DFT results

## Si (silicon) (space group Fd-3m, No. 227), sheared along [-1-12] on (111), cell otherwise free to relax
HSE06 on r2SCAN geometries results
remark: the same calculation in r2SCAN missed its lab check; a rough estimate, from a coarse k-mesh; in r2SCAN an instability sets in before the peak
ideal shear strength (estimated at the r2SCAN peak strain): 14.7 GPa

## zinc-blende Si0.5Ge0.5, Mn_{i}, chemically ordered alloy, total spin moment of 5 μ_B in the +2 charge state and 4 μ_B in the +1 charge state
HISS results
remark: such values missed their lab check
emission FWHM at 0 K for hole capture in charge state +1: 0.12 eV

## α-alumina, H_{i}-H_{i} complex, charge -1, spin 1/2, about C1 symmetry, nucleus: O with 4 Al at 1.86 to 1.99 Å and 1 H at 2.02 Å, 2.02 Å from the atom with the most spin
HSE06 results
remark: this charge is never the stable one
N_p↑ − N_p↓ in the atom's PAW sphere: 0.042 electrons

## gas-phase ion-pair formation e⁻ + HfCp(OH) → Hf(OH)⁺ + Cp⁻ + e⁻
r2SCAN-D4//ωB97X-D3(BJ) results
remark: not checked against measurements
thermochemical threshold at 0 K: 9.03 eV

## K–In pair (neutral atoms, isolated), lowest state found, referenced to the free atoms
scalar-relativistic LDA results
remark: not checked against measurements
interaction energy ΔE_int at 0.6 Å: 965.9 eV
interaction energy ΔE_int at 0.7 Å: 565.2 eV
interaction energy ΔE_int at 0.8 Å: 342.0 eV
interaction energy ΔE_int at 0.9 Å: 217.5 eV
interaction energy ΔE_int at 1 Å: 144.0 eV
interaction energy ΔE_int at 1.1 Å: 97.69 eV

## low-density non-crystalline InGaZnO4 (mass density 5.24 g/cm³), In atom (with a share of the trapped electrons; neighbours O at 2.14, 2.18, 2.22 and 2.47 Å; nearest metal In at 2.93 Å; 1.75 Å from the defect) at an O vacancy (charge 0; the missing O was bonded to 2 In and 1 Zn; nearest metals In at 1.6 Å, In at 1.7 Å, Zn at 2.2 Å, Ga at 3.2 Å and Zn at 3.3 Å)
r²SCAN results
remark: such values missed their lab check, which had only other elements; a learned potential made the glass
¹¹⁵In quadrupolar coupling constant C_Q: -184 MHz
electric field gradient asymmetry parameter: 0.83

## non-crystalline In–Ga–Zn oxide with [In]:[Ga]:[Zn] = 5:1:6, In atom (bonded to 6 O; to 5 O without the defect; 2.95 Å from the defect) at an O vacancy (charge +2; the missing O was bonded to 3 In and 1 Zn; nearest metals In at 2.4 Å, In at 2.5 Å, Zn at 2.7 Å, In at 2.9 Å and Zn at 3.1 Å)
LAK on r2SCAN geometries results
remark: such values missed their lab check, which had only other elements; a learned potential made the glass; the sign means little, as η is near 1
¹¹⁵In quadrupolar coupling constant C_Q: 291 MHz

## hydroxylated monoclinic HfO2(-111), with 2.3 terminal OH and 2.3 bridging OH per nm², surface O atom (bonded to Hf, and to Mo of the adsorbate; 0.7 Å above the adsorbate-free surface's top heavy atom) beside the adsorbed product of the step O-MoF5* + H2O → O-MoF4(OH)* + HF (earlier: MoF6 binds at O-H and loses F as HF), coverage 0.76 per nm²
PBEsol ΔSCF on r2SCAN+rVV10 geometries results
remark: its lab check passed, but had no case like this; the product may have lower forms; less sure, as electrons probably drifted into a level that the hole pulls down
oxygen 1s ionisation energy referred to the adsorbate-free surface's vacuum level after calibration against a single measured line: 537.03 eV
oxygen 1s core-electron binding energy shift (ΔCEBE) from the same level in the substrate: 1.68 eV

## polar orthorhombic (Pca21) Hf0.5Zr0.5O2 with Dy on 12.5% of the cation sites and compensating vacancies on 3.12% of the O sites, stress-free, one quasi-random Hf14Zr14Dy4O62 cell, lowest unconstrained path found for polarization reversal in 32 formula units
r²SCAN results
remark: not checked against measurements
ferroelectric switching barrier: 67.6 meV per formula unit

## scission of surface-bound CCHCHCC into surface-bound CCHCHC and a carbon adatom on Ir(211)
RPBE//rev-vdW-DF2 results
remark: not checked against measurements
reaction energy for separately adsorbed reactants and products: -0.05 eV

## gaseous Pt(hfac)2, hfac: hexafluoroacetylacetonato
PBE0-D3(BJ) results
coordination bond length Pt-O, central atom to ligand: 1.972 Å
IAO charge on the central Pt: 0.89 e
Bader charge of the central Pt atom: 1.06 e

## gas-phase proton-transfer reaction GeCl4 + N2H4 → GeCl3NHNH2 + HCl
ωB97M-V//ωB97X-D3(BJ) results
Eckart-barrier tunneling enhancement factor at the highest saddle point at 100 °C: 1
Eckart-barrier tunneling enhancement factor at the highest saddle point at 200 °C: 1
Eckart-barrier tunneling enhancement factor at the highest saddle point at 300 °C: 1
Eckart-barrier tunneling enhancement factor at the highest saddle point at 400 °C: 1

## non-crystalline In–Ga–Zn oxide with [In]:[Ga]:[Zn] = 2:3:1, O atom (neighbours Ga at 1.85 Å (which has 4 O), Ga at 2.01 Å (5 O), In at 2.15 Å (6 O); 2.48 Å from the defect) at an O vacancy holding one H (charge 0; as H on metal; the missing O was bonded to 1 In and 2 Ga; nearest metals In at 1.8 Å, Ga at 1.9 Å, Ga at 2.4 Å, Zn at 2.8 Å and In at 3.0 Å)
r²SCAN results
remark: a learned potential made the glass; this form is never the stable one in HSE06
N_s↑ − N_s↓ in the atom's PAW sphere: 0.003 electrons
n_p↑ − n_p↓ within the atomic PAW sphere: 0.040 electrons

## surface reaction CHC_ads → C2_ads + H_ads on NiSi(111), Ni/Si termination
optB88-vdW//rev-vdW-DF2 results
remark: not checked against measurements
reaction energy for separately adsorbed reactants and products: -0.06 eV

## non-crystalline In–Ga–Zn oxide with [In]:[Ga]:[Zn] = 1:1:2, O atom (bonded to 2 In and 2 Zn; 3.03 Å from the defect) at an O vacancy holding one H (charge -1; as H on metal; the missing O was bonded to 1 In, 1 Ga and 2 Zn; nearest metals Zn at 2.1 Å, In at 2.3 Å, Zn at 2.3 Å, Ga at 2.5 Å and Ga at 3.4 Å)
LAK on r2SCAN geometries results
remark: such values missed their lab check; a learned potential made the glass; metals trap two of the electrons, and in HSE06 such forms are almost never as stable as charge +1; includes a lasting rearrangement of the glass
¹⁷O quadrupolar coupling constant C_Q: 1.84 MHz

## bare W(110), reaction MoO2Cl2 → MoOCl2* + O* at a full inhibitor layer of pyridine (bound by pyridine → C5H4N* + ½ H2; 4.7 per nm²), less one molecule per cell,, 1.48 nm² cell
rev-vdW-DF2//r2SCAN+rVV10 results
remark: not checked against measurements; its electronic state is in doubt; the inhibitors move aside, over an unknown barrier; the top may be a constrained point on the way into the layer
transition-state energy relative to the separated reactants: -1.05 eV
change in transition-state energy due to the inhibitor (inhibited − uninhibited, most favorable site on each): 3.32 eV